First-principles data

* SiH₃Cl* → SiH₃* + Cl* on NbSi₂(101̄2), Si-terminated, 3.9 N(CH₃)₂ nm⁻² precoverage, periodic surface cell of 1.53 square nanometres: r²SCAN+rVV10//rev-vdW-DF2 (remark: the same calculation in rev-vdW-DF2 missed its lab check on clean surfaces' barriers; the layer rearranges into a higher form than its reference, and a lower one may exist; only an estimate, as no saddle converged; it binds differently on the clean surface) difference in gas-referenced transition-state energy between the covered and clean surfaces (covered − clean) 0.63 eV
* Al(C₂H₅)I* → Al(C₂H₅)* + I* on the Al-terminated D0₂₃ ZrAl₃(110) surface: RPBE//rev-vdW-DF2 (remark: this method puts whole depositions too far uphill) ΔE of reaction with adsorbates at infinite separation -0.22 eV
* alpha-alumina, gallium substitutional on aluminum complexed with an yttrium substitutional on aluminum (Ga(Al)–Y(Al)), charge 0, atom: Y with 6 O at 2.07 to 2.28 Å, part of the defect: HSE06 ΔSCF on r²SCAN geometries (remark: such values missed their lab check, which had only other elements) Y 3d core-level binding energy shift relative to substitutional Y on the Al site in charge state 0 -0.01 eV
* α-cristobalite SiO2(101) with 4.9 single silanols per nm², reaction Mg-O-H* + Ti(OMe)4 → Mg-O-Ti(OMe)3* + MeOH (next cycle's ligand exchange; following O-H* + MgCp2 → O-Mg(C5H5)* + CpH and then O-Mg(C5H5)* + H2O → O-Mg(OH)* + CpH; the grafted Mg is bonded to two O and one OH of the surface), 1.63 nm² cell: transition-state theory on r²SCAN+rVV10 (remark: this method missed its lab check on barriers; the products lie above the transition state; the starting surface has a lower form) base-10 log of the elementary-step rate constant, in s⁻¹, from the adsorbed initial state at 100 °C 2.9, base-10 log of the elementary-step rate constant, in s⁻¹, from the adsorbed initial state at 200 °C 5.0, base-10 log of the elementary-step rate constant, in s⁻¹, from the adsorbed initial state at 300 °C 6.3, base-10 log of the elementary-step rate constant, in s⁻¹, from the adsorbed initial state at 400 °C 7.2
* bare rutile TiO₂(110), ordered monolayer of the thiol C6HF5S (R-SH → RS* + H*, R = pentafluorophenyl, H* on a surface anion), molecular coverage 2.61 nm⁻², 1 per periodic cell: rev-vdW-DF2 (remark: sensitive to the slab's thickness) ⟨N_bonds⟩ (molecule–surface) 1 per molecule, d(S_mol–Ti_surf) 2.45 angstrom
* reaction 5 Ti(N(CH3)2)4(g) + 3 SiH3N(CH3)2(g) → Ti5Si3(s) + 23 CH3NCH2(g) + 16 H2(g): r²SCAN+rVV10//rev-vdW-DF2 (remark: this method missed its lab check, putting depositions too far uphill) electronic energy of reaction 34.13 eV, reaction free energy at 200 °C with each gas at 1 bar 9.75 eV, reaction free energy at 300 °C with each gas at 1 bar 5.52 eV, reaction free energy at 400 °C with each gas at 1 bar 1.25 eV
* Cu(CH₃CH(CH₃)NC(CH₃)NC(CH₃)CH₃)* -> Cu* + CH₃CH(CH₃)NC(CH₃)NC(CH₃)CH₃* on θ-CuAl₂(101), Al/Cu terminated: rev-vdW-DF2 (remark: this method missed its lab check) barrier height from the adsorbed reactant to the transition state 0.20 eV
* (001) face of monoclinic HfO₂, reconstructed while bare and then modified by replacing O with 2 F at 0.9 per nm², recoil ejection of F from the surface, outward normal impulse on an outermost fluorine atom bound to the surface via 2 hafnium neighbors, recoil energy 8.717 eV, one trajectory in a 1.06 nm² simulation cell at 0 K: r²SCAN molecular dynamics (remark: the fragment may still share charge with the slab where its flight was stopped) instantaneous E_k of F in the surface-normal direction at 55.91 fs 2.00 eV